Simulation summary

We ran transition-state theory on r²SCAN+rVV10 on tetrakis(tert-butoxo)hafnium adsorbed on a full inhibitor layer of bis(dimethylamino)dimethylsilane (bound by SiMe2(NMe2)2 → SiC6H17N2* + ½ H2; 1.9 per nm²), less one molecule per cell, on clean ruthenium (0001) surface (at a gas pressure of 10 Pa, in a 1.57 nm² simulation cell) (remark: not checked against measurements; with estimated vibrations) and found that its log10 of the equilibrium fractional coverage by the intact molecule at 250 °C, ignoring reactions is -4.1.
We ran transition-state theory on HSE06-D3(BJ)//r²SCAN+rVV10 on MoO2Cl2 adsorbed on a full inhibitor layer of bis(dimethylamino)dimethylsilane (bound by SiMe2(NMe2)2 + H* → SiC4H12N* + C2H7N; 2.3 per nm²) on hydroxylated monoclinic ZrO2(-111), with 4.5 bridging OH per nm² (1.33 nm² cell, gas at 10 Pa) (remark: not checked against measurements; the reference layer relaxed to a lower form; with estimated vibrations) and found that its log10 of the equilibrium fractional coverage by the intact molecule at 400 °C, ignoring reactions is -9.9.
We ran transition-state theory on rev-vdW-DF2//r²SCAN+rVV10 on Mo(CO)6 adsorbed on a full inhibitor layer of benzotriazole (bound by benzotriazole + OH* → C6H4N3* + H2O; 2.1 per nm²) on amorphous SiO₂ surface bearing 4.1 OH groups per nm² (at a gas pressure of 10 Pa, in a 1.45 nm² simulation cell) (remark: not checked against measurements; one patch of a glass that a learned potential made; the slab has a lower form; with estimated vibrations) and found that its log10 of the equilibrium fractional coverage by the intact molecule at 250 °C, ignoring reactions is -7.7.
We ran transition-state theory on rev-vdW-DF2//r²SCAN+rVV10 on MoO2Cl2 adsorbed on a full inhibitor layer of ethanethiol (bound by EtSH → C2H5S* + ½ H2; 5.0 per nm²), less one molecule per cell, on clean TiN(100) (at a gas pressure of 10 Pa, in a 1.78 nm² simulation cell) (remark: not checked against measurements; its electronic state is in doubt; the inhibitors move aside, over an unknown barrier; with estimated vibrations) and found that its log10 of the equilibrium fractional coverage by the intact molecule at 400 °C, ignoring reactions is 0.0.
We ran transition-state theory on rev-vdW-DF2//r²SCAN+rVV10 on methoxo(methyl)bis(methylcyclopentadienyl)hafnium adsorbed on a full inhibitor layer of ethanol (bound by EtOH → C2H5O* + ½ H2; 6.7 per nm²) on clean tungsten (110) surface (at a gas pressure of 10 Pa, in a 1.48 nm² simulation cell) (remark: not checked against measurements; with estimated vibrations) and found that its log10 of the equilibrium fractional coverage by the intact molecule at 250 °C, ignoring reactions is -9.6.
We ran transition-state theory on r²SCAN+rVV10 on tetrakis(dimethylamido)hafnium adsorbed on a full inhibitor layer of CF3COOH (bound by CF3COOH → C2O2F3* + ½ H2; 6.1 per nm²), less one molecule per cell, on clean copper (111) surface (at a gas pressure of 10 Pa, in a 1.48 nm² simulation cell) (remark: not checked against measurements; with estimated vibrations) and found that its log10 of the equilibrium fractional coverage by the intact molecule at 250 °C, ignoring reactions is -7.8.
We ran transition-state theory on r²SCAN+rVV10 on MoO2Cl2 adsorbed on a full inhibitor layer of methanesulfonic acid (bound by MeSO3H → CH3SO3* + ½ H2; 5.9 per nm²) on clean molybdenum (110) surface (at a gas pressure of 10 Pa, in a 1.54 nm² simulation cell) (remark: not checked against measurements; with estimated vibrations) and found that its log10 of the equilibrium fractional coverage by the intact molecule at 400 °C, ignoring reactions is -7.7.
When (ethylcyclopentadienyl)(pyrrolyl)ruthenium adsorbed on amorphous MoO₃ with 4.1 OH/nm² (model of the native oxide on Mo) (at a gas pressure of 10 Pa, in a 1.46 nm² simulation cell) is calculated with transition-state theory on optB88-vdW//r²SCAN+rVV10 (remark: not checked against measurements; one patch of a glass that a learned potential made), the log10 of the equilibrium fractional coverage by the intact molecule at 250 °C, ignoring reactions is -0.4.